Simulation summary

AgCu2Ga (P4/mmm), +2% biaxial strain in the (001) plane by MACE-MPA-0 (machine-learned potential) (remark: doubtful: it relaxed to a cell whose proportions differ from the given one's by over 8%) => V/N 14.5 Å³ per atom